Task: estimate the rMS-RPBEl result for CrZn (P4/nmm) (uudd state).
Answer: highest spin moment of any atom 0.000 μB and relative energy (ferromagnetic start = 0) 0.000 meV per Cr atom

Q: What does r2SCAN give for Ti3Ni (I4/mmm)?
A: The electronic DOS in a window of about ±0.2 eV centered on the Fermi energy is 1.323 states/eV per atom.

Task: estimate the HSE06 result for SrHOCl (C2/m).
Answer: cell volume per atom 19.1 Å^3/atom

Q: What does HSE06 give for RuNiAl2 (P4/mmm) (remark: doubtful: the reference from which the result counts may be unsound)?
A: The enthalpy of formation is -0.85 eV per atom.

Task: estimate the r²SCANh result for Sn3HfS3Se5 (P3m1) ((0001) biaxial strain, ε = -1%).
Answer: lowest photon energy hν with α ≥ 10 μm⁻¹ 2.597 eV, reflectivity R(λ = 589 nm) 28.37 %, refractive index at 589 nm 3.279, extinction coefficient at 589 nm 0.055, refractive index at 193 nm 2.541 and extinction coefficient at 193 nm 2.236

Q: What does r²SCAN+rVV10 give for NbMo3SSe7 (P3m1) (+1.6% biaxial strain in the (0001) plane, other dimensions held)?
A: The mean nearest-neighbour distance is 2.539 Å, the minimum first-shell coordination distance d_min of Nb is 2.583 Å and the largest Nb–ligand distance in the first coordination shell is 2.584 Å.

Task: estimate the r²SCAN+D3(BJ) result for CH4N2Te (P2_1/c).
Answer: bulk modulus B 12 GPa

Q: What does LDA give for Cs2InCl5 (P4/mmm) (remark: doubtful: the pseudopotential, basis or grid may have caused an error)?
A: The electron effective mass is 1.02 m_0.

Task: estimate the PBEsol result for AgCuZnSiTe4 (I-4).
Answer: bulk modulus B 53 GPa

Task: estimate the PET-MAD-S 1.6 (machine-learned potential) result for ScTiHfN (P-3m1).
Answer: frequency of the lowest Γ-point optical mode (negative values denote imaginary frequencies) 44.20 cm⁻¹

Q: What does PBEsol give for LiAlSiGeO6 (P2) ((010) biaxial strain, ε = +0.5%)?
A: The electron effective mass is 0.52 m_0.

Q: What does HSE06 give for Ru4PtGa5 (P4/mmm)?
A: The electronic DOS in a window of about ±0.2 eV centered on the Fermi energy is 0.397 states/eV per atom, the modulus of rigidity (Hill average) is 95.35 GPa, the VRH-averaged elastic modulus E is 250.2 GPa, the elastic stiffness constant C11 is 334.4 GPa, the elastic stiffness constant C12 is 181.1 GPa and the elastic stiffness constant C13 is 147.9 GPa.

Task: estimate the PET-OMat-S (machine-learned potential) result for MgCuAgI4 (C2).
Answer: cell volume per atom 36.4 Å^3/atom

Task: estimate the r²SCAN-L result for Co2Pt2Ni3 (Cmmm).
Answer: electronic DOS in a window of about ±0.2 eV centered on the Fermi energy 1.004 states/eV per atom, spin polarisation in the vicinity of the Fermi level -70.05 % and highest spin moment of any atom 1.904 μB

Task: estimate the PET-OMat-S (machine-learned potential) result for NbRuCu4 (F-43m).
Answer: modulus of rigidity (Hill average) 70.83 GPa, VRH-averaged elastic modulus E 188.3 GPa, elastic stiffness constant C11 308.0 GPa, elastic stiffness constant C12 121.4 GPa, elastic stiffness constant C44 58.86 GPa and Poisson's ratio νH in the Hill approximation 0.329

Q: What does PBEsol give for AgSn5Sb4 (I4/mmm)?
A: The electronic DOS in a window of about ±0.2 eV centered on the Fermi energy is 0.545 states/eV per atom.

Q: What does PET-MAD-S 1.6 (machine-learned potential) give for Hf2MoSiC4 (P3m1) (P3m1 configuration, 30% heteroatomic pairs)?
A: The enthalpy of formation is -0.08 eV per atom.

Q: What does r2SCAN give for Y2Au3Si (Pmm2) ((100) biaxial strain, ε = +1%) (remark: doubtful)?
A: The ΔE vs. the undeformed cell is 3.510 meV per atom.

Q: What does BEEF-vdW give for MgHf2Ni9 (P4/mmm) ((001) biaxial strain, ε = +0.8%)?
A: The electronic DOS in a window of about ±0.4 eV centered on the Fermi energy is 0.812 states/eV per atom, the spin polarisation in the vicinity of the Fermi level is -19.77 % and the highest spin moment of any atom is 0.344 μB.

Task: estimate the PBEsol result for YTeS (Cm) (using the YSeS cell parameters).
Answer: calculated band gap 0.84 eV

Q: What does rVV10 give for C6H10N4O (P-1) (at 0.5 GPa)?
A: The calculated band gap is 3.71 eV.

Q: What does r²SCAN+D3(BJ) give for C6H12N4O8Sn (P-1)?
A: The modulus of rigidity (Hill average) is 3.38 GPa, the VRH-averaged elastic modulus E is 9.06 GPa and the Poisson's ratio νH in the Hill approximation is 0.341.

Task: estimate the MACE-MPA-0 (machine-learned potential) result for CaMgPH (P6_3mc) (remark: without LO-TO splitting).
Answer: highest Γ-point phonon frequency 1208 cm⁻¹

Task: estimate the PBEsol result for Nb3Si2 (P4/mbm) ((110) biaxial strain, ε∥ = -3%, ε⊥ = 0).
Answer: electronic DOS in a window of about ±0.2 eV centered on the Fermi energy 0.688 states/eV per atom, ΔE vs. the undeformed cell 47.18 meV per atom and average of the two in-plane principal stresses (tension taken as positive) -16.71 GPa